Formula; Symmetry; System; Functional; Remark; Result; measured
Hf3TaNb3C7; Cm; neutral point defect Va_C (site 5 of 7), 42-atom cell; DFT-LDA; -; electronic DOS in a window of about ±0.4 eV centered on the Fermi energy 0.278 states/eV per atom; -
rutile VO2; -; point defect H_O, 1 in 16; r²SCAN; -; "unit-cell parameter a 4.549 Å; lattice parameter c 2.840 Å; mean dopant–neighbour distance over the 3 closest atoms 2.053 Å; ΔV/V (per-atom volumes) 0.766 %"; -
Co2NiAl5; I4mm; (100) surface, 4.0 Å film; r²SCAN; -; electronic DOS in a window of about ±0.2 eV centered on the Fermi energy 0.607 states/eV per atom; -
(110) Ti8C3N2 surface; C2/m; 5.1 Å film; r2SCAN+D3(BJ)-ATM; -; electronic DOS in a window of about ±0.2 eV centered on the Fermi energy 0.998 states/eV per atom; -
W2SSe3; P3m1; -; r²SCAN; -; "theoretical largest energy gap near the Fermi level 0.804 eV; theoretical gap between the highest occupied and lowest unoccupied levels 0.804 eV"; -
In3Ga3S2Te4; Cm; two-dimensional (2D) nanosheet, 1 layer; MS-PBEl; doubtful: it includes the strain energy of another functional's geometry; heat of formation -0.37 eV per atom; -
MnCo2CuN; P2/m; Ni substituting for Cu, 1 in 6; HSE; -; energy of substitution -0.31 eV; -
(100) MgZn3O4 surface; I4/mmm; 6.4 Å film; MACE-MPA-0 (machine-learned potential); -; surface energy per unit area 0.72 J m-2; -
Ti6RhCu; I4/mmm; (100) surface, 10.6 Å film; DFT-LDA; -; electron work function 3.69 eV; -
(100) LaCoGe3 surface; I4mm; 8.6 Å film; GGA-PBEsol; -; surface energy per unit area 1.18 J m-2; -
CoPt4Zn; P4/mmm; -; GGA-PBEsol; -; "single-crystal elastic constant C13 194.8 GPa; single-crystal elastic constant C33 323.4 GPa; single-crystal elastic constant C44 102.4 GPa; maximum local spin moment 1.939 μ_B; VRH Poisson's ratio 0.332; vL (polycrystal) 4.571 km/s"; -
AlSb; P42/mnm; (100) surface, 15.0 Å film; HSE; -; electron affinity (EA) 4.61 eV; AlSb (cubic, F-43m): electron affinity = 3.6 eV
Bi3Sb5O14; P1; -; GGA-PBEsol; doubtful; hole conductivity effective mass (directional harmonic mean) 7.133 m0; -
RbKZrCl6; I-4; -; r²SCAN; -; average volume per atom 29.3 A^3/atom; -
H2P2ZrO6; P-3; two-dimensional (2D) nanosheet, 1 layer; HISS; -; ionization potential 8.70 eV; -
CrCoAl5; P4/mmm; neutral point defect Va_Al (12-fold site), 28-atom cell, from the pure elements; SevenNet-0 (machine-learned potential); -; defect formation enthalpy ΔHf 0.86 eV; -
Fe5Ni6Cu; Cmmm; (010) surface, 5.3 Å film; GGA-PBEsol; -; "average nearest-neighbor distance 2.447 Å; film thickness t from the outermost nuclear positions 3.587 Å; shortest interatomic distance 2.430 Å"; -
NiCu2Al2; -; (010)-oriented slab, about 7 Å thick ({001} on the underlying tetragonal axes), with In for the outermost Al; GGA-PBEsol; -; electron work function 4.46 eV; -
(10-11) Au2Sn3 surface; R-3c; 5.9 Å film; HSEsol+SOC; -; electron work function 4.44 eV; -
BaMgAuGa2; Imm2; (100) surface, 8.9 Å film; DFT-LDA; doubtful: it includes the strain energy of another functional's geometry; surface energy per unit area 0.95 J m-2; -
(100) MgCu5 surface; C2/m; 11.6 Å film; MS0; -; electronic DOS in a window of about ±0.2 eV centered on the Fermi energy 0.350 states/eV per atom; -
(010) BaVSn2F8 surface; P-1; 11.0 Å film; HSE; -; ionization potential 4.20 eV; -
(11-20) Ru3CuAl2 surface; P-3m1; 8.4 Å film; WC; doubtful: it includes the strain energy of another functional's geometry; surface energy per unit area 2.48 J m-2; -
(11-20) Bi2SbTe surface; R-3m; 11.5 Å film; r²SCAN; doubtful: it includes the strain energy of another functional's geometry; surface energy per unit area 0.23 J m-2; -